PBEsol run on Au2In3Sn in No. 160, neutral Au vacancy (next to 7 In and 1 Sn), 24-atom supercell finished: mean outward shift of the defect site's first shell of neighbours = -0.135 Å, largest shift of a host atom = 0.178 Å
r²SCAN run on AgCrZrSe4 in P2/m finished: largest spin moment on one atom = 2.903 μB